Calculated properties

BN [F-43m, no. 216], Be incorporated on the B sublattice paired with a N-site vacancy, charge-state-specific ground-state geometry by HSE06 (remark: not checked against measurements) -> CTL (+1/0) referenced to the valence band edge, cell volume changed hydrostatically by -1.5% 0.982 eV, CTL (+1/0) referenced to the valence band edge, cell volume changed hydrostatically by +1.5% 1.212 eV, charge transition level ε(+1/0) relative to the VBM at -2% biaxial strain in the (001) plane, most favorable defect orientation 0.761 eV, charge transition level ε(+1/0) relative to the VBM at +2% biaxial strain in the (001) plane, most favorable defect orientation 1.161 eV, defect level E(+1/0) − Ev in the most stable orientation, uniaxially stressed along [110] to -1% strain 1.000 eV, defect level E(+1/0) − Ev in the most stable orientation, uniaxially stressed along [110] to +1% strain 1.125 eV
zinc-blende GaAs [F-43m], S on As's site next to interstitial H, in its lowest form at each charge by HSE06 (remark: the pair may not be bound) -> CTL (+2/0) referenced to the valence band edge, cell volume changed hydrostatically by -1.5% 0.293 eV, CTL (+2/0) referenced to the valence band edge, cell volume changed hydrostatically by +1.5% 0.357 eV, charge transition level ε(+2/0) relative to the VBM at -2% biaxial strain in the (001) plane, most favorable defect orientation 0.203 eV, charge transition level ε(+2/0) relative to the VBM at +2% biaxial strain in the (001) plane, most favorable defect orientation 0.245 eV, defect level E(+2/0) − Ev in the most stable orientation, uniaxially stressed along [110] to -1% strain 0.257 eV, defect level E(+2/0) − Ev in the most stable orientation, uniaxially stressed along [110] to +1% strain 0.306 eV
fluorite CaF2, Na incorporated on the Ca sublattice paired with Y incorporated on the Ca sublattice, charge-state-specific ground-state geometry by HSE06 (remark: the supercell may bias an open shell's anisotropy; not checked against measurements) -> CTL (+1/0) referenced to the valence band edge, cell volume changed hydrostatically by -1.5% 0.833 eV, CTL (+1/0) referenced to the valence band edge, cell volume changed hydrostatically by +1.5% 0.857 eV, charge transition level ε(+1/0) relative to the VBM at -2% biaxial strain in the (001) plane, most favorable defect orientation 0.816 eV, charge transition level ε(+1/0) relative to the VBM at +2% biaxial strain in the (001) plane, most favorable defect orientation 0.848 eV, defect level E(+1/0) − Ev in the most stable orientation, uniaxially stressed along [110] to -1% strain 0.841 eV, defect level E(+1/0) − Ev in the most stable orientation, uniaxially stressed along [110] to +1% strain 0.845 eV
monoclinic HfO2 [P21/c, no. 14], Mg incorporated on the Hf sublattice paired with Nb incorporated on the Hf sublattice, charge-state-specific ground-state geometry by HSE06 (remark: the pair may not be bound; the supercell may bias an open shell's anisotropy; its two charges lie on unlike sites or axes; not checked against measurements) -> CTL (-2/-3) referenced to the valence band edge, cell volume changed hydrostatically by -1.5% 5.123 eV, CTL (-2/-3) referenced to the valence band edge, cell volume changed hydrostatically by +1.5% 4.952 eV, defect level E(-2/-3) − Ev, (001) biaxial strain of -2% 5.248 eV, defect level E(-2/-3) − Ev, (001) biaxial strain of +2% 4.832 eV, defect level E(-2/-3) − Ev, uniaxially stressed along [100] to -1% strain 5.095 eV, defect level E(-2/-3) − Ev, uniaxially stressed along [100] to +1% strain 4.964 eV
wurtzite AlN [P63mc], Be on Al's site next to Be on Al's site, in its lowest form at each charge by HSE06 (remark: the pair may not be bound; its two charges lie on unlike sites or axes; not checked against measurements) -> CTL (-1/-2) referenced to the valence band edge, cell volume changed hydrostatically by -1.5% 1.835 eV, CTL (-1/-2) referenced to the valence band edge, cell volume changed hydrostatically by +1.5% 1.889 eV, defect level E(-1/-2) − Ev, (001) biaxial strain of -2% 2.094 eV, defect level E(-1/-2) − Ev, (001) biaxial strain of +2% 1.590 eV, defect level E(-1/-2) − Ev in the most stable orientation, uniaxially stressed along [100] to -1% strain 1.908 eV, defect level E(-1/-2) − Ev in the most stable orientation, uniaxially stressed along [100] to +1% strain 1.809 eV
alpha-Al2O3, C incorporated on the Al sublattice paired with C incorporated on the O sublattice, charge-state-specific ground-state geometry by HSE06 (remark: not checked against measurements) -> CTL (-1/-3) referenced to the valence band edge, cell volume changed hydrostatically by -1.5% 5.890 eV, CTL (-1/-3) referenced to the valence band edge, cell volume changed hydrostatically by +1.5% 5.598 eV, defect level E(-1/-3) − Ev, (001) biaxial strain of -2% 6.145 eV, defect level E(-1/-3) − Ev, (001) biaxial strain of +2% 5.116 eV, defect level E(-1/-3) − Ev in the most stable orientation, uniaxially stressed along [100] to -1% strain 5.777 eV, defect level E(-1/-3) − Ev in the most stable orientation, uniaxially stressed along [100] to +1% strain 5.608 eV
4H-SiC, Mg incorporated on the Si sublattice paired with vanadium incorporated on the Si sublattice, charge-state-specific ground-state geometry by HSE06 (remark: its two charges lie on unlike sites or axes; not checked against measurements) -> CTL (-1/-2) referenced to the valence band edge, cell volume changed hydrostatically by -1.5% 2.084 eV, CTL (-1/-2) referenced to the valence band edge, cell volume changed hydrostatically by +1.5% 1.980 eV, defect level E(-1/-2) − Ev, (001) biaxial strain of -2% 1.995 eV, defect level E(-1/-2) − Ev, (001) biaxial strain of +2% 1.887 eV, defect level E(-1/-2) − Ev in the most stable orientation, uniaxially stressed along [100] to -1% strain 1.938 eV, defect level E(-1/-2) − Ev in the most stable orientation, uniaxially stressed along [100] to +1% strain 1.968 eV
c-In2O3, N incorporated on the O sublattice paired with Sn incorporated on the In sublattice, charge-state-specific ground-state geometry by HSE06 (remark: the pair may not be bound; the supercell may bias an open shell's anisotropy; its two charges lie on unlike sites or axes; not checked against measurements) -> CTL (+2/+1) referenced to the valence band edge, cell volume changed hydrostatically by -1.5% 1.161 eV, CTL (+2/+1) referenced to the valence band edge, cell volume changed hydrostatically by +1.5% 1.199 eV, charge transition level ε(+2/+1) relative to the VBM at -2% biaxial strain in the (001) plane, most favorable defect orientation 1.300 eV, charge transition level ε(+2/+1) relative to the VBM at +2% biaxial strain in the (001) plane, most favorable defect orientation 1.316 eV, defect level E(+2/+1) − Ev in the most stable orientation, uniaxially stressed along [110] to -1% strain 1.235 eV, defect level E(+2/+1) − Ev in the most stable orientation, uniaxially stressed along [110] to +1% strain 1.226 eV
C [Fd-3m, no. 227], substitutional B atom paired with a substitutional Sn atom, charge-state-specific ground-state geometry by HSE06 -> CTL (+1/0) referenced to the valence band edge, cell volume changed hydrostatically by -1.5% 1.321 eV, CTL (+1/0) referenced to the valence band edge, cell volume changed hydrostatically by +1.5% 1.247 eV, charge transition level ε(+1/0) relative to the VBM at -2% biaxial strain in the (001) plane, most favorable defect orientation 1.265 eV, charge transition level ε(+1/0) relative to the VBM at +2% biaxial strain in the (001) plane, most favorable defect orientation 0.976 eV, defect level E(+1/0) − Ev in the most stable orientation, uniaxially stressed along [110] to -1% strain 1.289 eV, defect level E(+1/0) − Ev in the most stable orientation, uniaxially stressed along [110] to +1% strain 1.225 eV
InP, W incorporated on the In sublattice, charge-state-specific ground-state geometry by HSE06 (remark: a doubtful electronic state) -> CTL (+1/0) referenced to the valence band edge, cell volume changed hydrostatically by -1.5% 1.171 eV, CTL (+1/0) referenced to the valence band edge, cell volume changed hydrostatically by +1.5% 1.204 eV, defect level E(+1/0) − Ev, (001) biaxial strain of -2% 1.078 eV, defect level E(+1/0) − Ev, (001) biaxial strain of +2% 1.070 eV, defect level E(+1/0) − Ev, uniaxially stressed along [110] to -1% strain 1.128 eV, defect level E(+1/0) − Ev, uniaxially stressed along [110] to +1% strain 1.165 eV
ZnTe, Zn-site vacancy paired with a Zn-site vacancy, charge-state-specific ground-state geometry by HSE06 (remark: the pair may not be bound; not checked against measurements) -> CTL (-2/-3) referenced to the valence band edge, cell volume changed hydrostatically by -1.5% 1.156 eV, CTL (-2/-3) referenced to the valence band edge, cell volume changed hydrostatically by +1.5% 1.238 eV, charge transition level ε(-2/-3) relative to the VBM at -2% biaxial strain in the (001) plane, most favorable defect orientation 1.162 eV, charge transition level ε(-2/-3) relative to the VBM at +2% biaxial strain in the (001) plane, most favorable defect orientation 1.187 eV, defect level E(-2/-3) − Ev in the most stable orientation, uniaxially stressed along [110] to -1% strain 1.167 eV, defect level E(-2/-3) − Ev in the most stable orientation, uniaxially stressed along [110] to +1% strain 1.194 eV
A-La2O3, Sr incorporated on the La sublattice paired with an O-site vacancy, charge-state-specific ground-state geometry by HSE06 (remark: the supercell may bias an open shell's anisotropy; its two charges lie on unlike sites or axes; not checked against measurements) -> CTL (+1/0) referenced to the valence band edge, cell volume changed hydrostatically by -1.5% 3.913 eV, CTL (+1/0) referenced to the valence band edge, cell volume changed hydrostatically by +1.5% 3.825 eV, defect level E(+1/0) − Ev, (001) biaxial strain of -2% 4.008 eV, defect level E(+1/0) − Ev, (001) biaxial strain of +2% 3.702 eV, defect level E(+1/0) − Ev in the most stable orientation, uniaxially stressed along [100] to -1% strain 3.847 eV, defect level E(+1/0) − Ev in the most stable orientation, uniaxially stressed along [100] to +1% strain 3.836 eV